formula; space group; case; method; remark; result
polar-oriented Al0.25Ga0.75N with Si3N4 overlayers; -; "Si atom (bonded to 3 N at 1.73 to 1.78 Å and 1 Si at 2.44 Å; 1.4 Å from the defect's centre; 4.8 Å into the amorphous Si3N4 from the interface at the N face (000-1) of Al0.25Ga0.75N) at an N vacancy (charge +1; 5.3 Å into the amorphous Si3N4 from the interface at the N face (000-1) of Al0.25Ga0.75N) in a stack"; PBEsol ΔSCF on HSE06 geometries; "atoms' shifts narrowly missed their lab check; one small model of the interface; includes a wider rearrangement of the stack; the frozen core made Si's shifts 12% too large in test molecules"; "ΔBE(Si 2p) vs. the interior mean of defect-free amorphous Si3N4 -0.57 eV; initial-state component of the Si 2p binding-energy shift, referenced to the average peak position inside the pristine a-Si3N4 -0.17 eV; core-hole relaxation contribution to the Si 2p chemical shift vs. the defect-free a-Si3N4 interior average -0.40 eV"
MoBr4-then-Si3H8 thermal ALD of MoSi2 on Mo/Si-terminated tetragonal MoSi2 (110); -; doses: 10 Pa for 2 s then 100 Pa for 10 s, with 5 s purges; a mean-field microkinetic model on optB88-vdW//rev-vdW-DF2 (worse than guessing on published processes); "this model missed its lab check; growth from the precursor alone may be false; a dose's limit may be the assumed depth at some temperatures; near this end, the outcome rests on a by-product's vapour pressure, which is very unsure"; ALD window upper limit (scan range 50–400 °C) 400 °C
amorphous oxide of Ga and Zn in the atomic ratio 1:5; -; O atom (neighbours Ga at 1.80 Å (which has 4 O), Ga at 1.82 Å (4 O), Zn at 1.96 Å (4 O)), defect-free, quenched sample 1, 1 eV broadening, energy scale calibrated to ZnO's measured peak; LAK with a full core hole on r²SCAN geometries; "not checked against measurements; a learned potential made the glass"; "O K-edge XAS peak cross-section (1st of 2 peaks) 1.20 Mb; O K-edge XANES peak height (absolute cross section, 2nd of 2 peaks) 0.34 Mb"
H/Ru(0001) (1 ML, fcc hollow); -; "surface Ru atom (bonded to 2 H and 9 Ru; level with the adsorbate-free surface's top heavy atom) beside intact adsorbed CF2, coverage 0.99 per nm²"; r²SCAN+rVV10; "at best metastable, as a reacted form is lower; a bond of the surface opens"; "smallest bond length d(Ru–H) 1.93 Å; d_max(Ru–H) 1.94 Å; length of the shortest ruthenium–ruthenium bond 2.56 Å; longest Ru–Ru bond 2.72 Å"
ScN model cluster ScCl2(H2O)-NHSc(OH)2(H2O) at the first transition state of its scandium–nitrogen bond cleavage by HF in aqueous medium; -; "3 further explicit waters, etchant at 1 mol/L, a path on which the metal first binds the new group; at this point: Sc-F forms"; B3LYP-D4/C-PCM; -; "Sc-N bond distance (bond to the leaving group) 2.187 Å; modulus of the imaginary frequency ωi 117 1/cm; length of the partially formed Sc-F bond 2.856 Å; angle between the forming bond and the leaving-group bond 75 °"
amorphous Al2O3 with 7.2 F per nm²; -; ligand transfer F* + AlCl3 → Cl* + AlFCl2, which hands Cl to a top Al atom (originally bonded to 2 O and 2 F), 1.11 nm² cell; r²SCAN+rVV10; "one patch of a glass that a learned potential made; the surface is metastable, as it has a lower form"; "zero-point energy contribution to the activation energy from the adsorbed state 0.00 eV; difference in zero-point vibrational energy between the transition state and the separated reactants 0.04 eV; zero-point energy change upon adsorption prior to reaction 0.03 eV; zero-point correction to ΔEr, non-interacting reactants to non-interacting products 0.00 eV"
GaSb; F-43m; in biaxial tension in (111), equal strains in the plane, free along its normal; DFT (r2SCAN); -; "interatomic distance of the most elongated Ga-Sb neighbor pair at 22% applied biaxial strain 3.114 Å; interatomic distance of the most elongated Ga-Sb neighbor pair at 24% applied biaxial strain 3.161 Å; interatomic distance of the most elongated Ga-Sb neighbor pair at 26% applied biaxial strain 3.207 Å"
α-quartz SiO2(0001) with 9.7 Q2 silanols (OH groups) per nm²; -; etch step (*O)2Si(OH)2 + HF(g) + MeOH(g) → (*O)2SiF(OH) + CH3OH(g) + H2O(g) (HF replacing OH, with MeOH as the proton's relay), 1.44 nm² cell; RPBE//r²SCAN+rVV10; r2SCAN+rVV10 missed its lab check on barriers; "intrinsic activation energy (relative to the adsorbed reactant) 1.08 eV; TS energy relative to separated reactants 0.59 eV; backward barrier from the adsorbed product state 1.12 eV; overall barrier height with desorption, max(Ej − Ei) for state j after state i 1.08 eV"
amorphous InGaZnO_x (In/Ga/Zn molar ratio 3/2/1); -; "Ga atom (bonded to 5 O; 3.15 Å from the defect) at interstitial H (charge +1; as a hydroxyl; nearest metals Ga at 2.4 Å, In at 2.6 Å, Ga at 2.7 Å, Ga at 3.1 Å and Ga at 3.2 Å)"; DFT (r2SCAN); "not checked against measurements; a learned potential made the glass; includes a lasting rearrangement of the glass; without the cell's charged background, about 0.2 eV higher per unit of positive charge; with the core hole its sign may differ"; "initial-state Ga 1s core-level binding energy shift relative to the Ga average in the defect-free film 0.39 eV; initial-state Ga 1s core-level binding energy shift relative to the same atom in the defect-free structure 0.12 eV"
bare β-Si3N4(10-10); -; "C atom (bonded to H, 2 C and Ru; one of 10 alike) of intact adsorbed RuCp2, coverage 0.76 per nm²"; r²SCAN ΔSCF on r²SCAN+rVV10 geometries; its lab check passed, but had no case like this; C 1s BE (vs. E_vac of the adsorbate-free surface, one-point calibration to experiment) 291.54 eV
dissociation of adsorbed N2O into adsorbed N2 and O on O-precovered Ir(111) (9.7 O atoms per nm²); -; 1.03 nm² cell; rev-vdW-DF2; "this method missed its lab check on clean surfaces' barriers; the layer rearranges into a higher form than its reference, and a lower one may exist; the search may have missed a lower arrangement of the layer"; "activation barrier relative to the adsorbed reactant 0.75 eV; reverse activation barrier from the separately adsorbed products 1.76 eV; saddle-point energy with respect to the gaseous reactant 0.53 eV"
Ni2Si; Pnma; self-supporting film (orientation (010), thickness 0.37 nm), 2 atomic layers, 300 K, current along [100]; PBEsol on rescaled r²SCAN geometries; not checked against measurements; "width-normalized ballistic conductance at ΔEF = -0.2 eV 5.89 G₀/nm; width-normalized ballistic conductance at ΔEF = -0.1 eV 6.54 G₀/nm; width-normalized ballistic conductance at ΔEF = +0.1 eV 7.31 G₀/nm; width-normalized ballistic conductance at ΔEF = +0.2 eV 6.01 G₀/nm"
B absorbed interstitially just beneath the CoAl(110) surface with Al/Co termination; -; 1.5 B atoms/nm², most stable site 2.15 to 4.3 Å deep; RPBE on rescaled rev-vdW-DF2 geometries; "the same calculation in rev-vdW-DF2 missed its lab check on pure metals; a whole plane shifted sideways, so it may depend on the slab's size"; "E_abs(B) vs. BH3(g) − 3/2 H2(g) (exothermic if < 0) 1.59 eV; energy with respect to surface-adsorbed B 2.28 eV"
product complex for the gas-phase protonolysis reaction Rh(CH2CHCH2)(CO)2 + CH3CH2OH → Rh(CH3CH2O)(CO)2 + CH3CHCH2; -; singlet; ωB97X-D3(BJ); -; "r_H–C (bond formed during the reaction) 1.10 Å; Mayer bond order of the new H–C bond made by the reaction 0.96"
a 5-layer stack of MoSe2 in AbA BcB AbA BcB CaC stacking; -; sites lettered from the bottom, anions in capitals; optB86b-vdW; "not checked against measurements; sensitive to the choice of valence shells"; areal binding energy per interlayer interface 24.98 meV Å⁻²
Ge; Fd-3m; H on an interstitial site at the Shockley partial with a 90° angle between Burgers vector and dislocation line, Burgers vector 1/6⟨112⟩, line along ⟨110⟩, glide plane (111), core structure: glide set, with the single-period reconstruction, one defect per 16.1 Å of line; HSE06 on r²SCAN geometries; "not checked against measurements; an electronic state is unsure"; "lowest-formation-energy charge state in the dislocation core, EF at midgap -1 e; thermodynamically stable defect charge state in bulk, midgap Fermi level 1 e; core-site defect level (0/-1) above bulk Ev 0.21 eV; charge transition level ε(+1/-1) in the bulk, relative to the VBM 0.47 eV"
amorphous In2O3 containing an H_i defect; -; 180-atom sample no. 2; r²SCAN + transition-state theory; "a learned potential made the glass; not checked against measurements"; "proton-to-deuteron diffusion coefficient ratio at 200 °C 1.2; proton-to-deuteron diffusion coefficient ratio at 300 °C 1.3"
ordered In0.75Al0.25As; P-43m; Bi dopant on an Al site, an ordered alloy; hybrid DFT (HSE06); a charge may not be stable; highest thermodynamically stable charge state 2 e
bare GaN(10-10); -; "C atom (bonded to 2 F and C, and to N of the surface; one of 2 alike) of intact adsorbed hexafluorobutadiene, coverage 1.01 per nm²"; r²SCAN ΔSCF on r²SCAN+rVV10 geometries; not checked against measurements; "C 1s core-level shift with respect to C bound to 2 F and another C in gaseous C4F6 -1.60 eV; initial-state contribution to the C 1s core-level shift relative to C bonded to 2 F and C in gas-phase C4F6 -0.18 eV; relaxation contribution to the C 1s chemical shift, referenced to carbon bonded to 2 F and one C in the free C4F6 molecule -1.42 eV"
MgAl2O4 with an amorphous structure; -; reaction Mg-O + HF → Mg-F + H-O of one molecule with one Mg-O bond, at one 1.96 Å bond picked for a low transition state, with the attacked Mg bonded to 5 O, and the leaving O to 2 Al and 1 Mg at angles of 109° and 133° to the bond; PBE0-D3(BJ) on r²SCAN+rVV10 geometries; "the same calculation in r2SCAN+rVV10 missed its lab check on reaction energies; a learned potential made the glass; other bonds change too; the search is unsure in glasses with a metal; the attacked bond doesn't fully break"; reaction energy ΔE referenced to the isolated molecule and the bare glass, negative if favorable -0.63 eV
acac-release step BHOC(CH3)(CHC(CH3)(O))* ⟶ acac* + BH* at the Rh(100) surface; -; acac: acetylacetonate; r²SCAN+rVV10//rev-vdW-DF2; "the same calculation in rev-vdW-DF2 missed its lab check; a bond is so stretched that an adsorbate may be little more than its pieces; a lower path, on which other bonds change too, may exist; the barrier may be far too high, as the path may not begin at the reactant's lowest pose; further bonds break past the saddle"; activation barrier relative to the adsorbed reactant 0.91 eV
nitrogen at the coincidence-lattice interface between the (111) face of Rh and the (001) face of TiN; -; one solute atom per 1.00 nm², matched at 16:11 surface cells, rotated by 4.3°, TiN strained by 2.4% and -0.8%; DFT (PBEsol); "the same calculation in r2SCAN missed its lab check; an idealized interface, with no sites tried inside the TiN"; Rice-Wang change in work of separation per solute atom, solute on the TiN fracture surface (negative if embrittling) 0.43 eV
perovskite SrZrO3 with 1 Sc for Zr and 1 Ta for Zr in 8 formula units; -; lowest arrangement found, stress-free, space group P-1; r²SCAN+rVV10; not checked against measurements; "effective coordination number of Zr 6; maximum displacement of zirconium atoms from their ideal sites 0.00 Å; average bond length dav of Ta 1.996 Å; minimum first-shell bond length R_min of Ta 1.975 Å; effective coordination number of Ta 6; maximum displacement of tantalum atoms from their ideal sites 0.00 Å"
TaSi2; P6222; Y migration by the vacancy mechanism, on Ta's site, paired with a vacancy of Ta; RPBE on r²SCAN geometries; "the same calculation in r2SCAN missed its lab check; an upper bound"; Q at fixed vacancy concentration 5.27 eV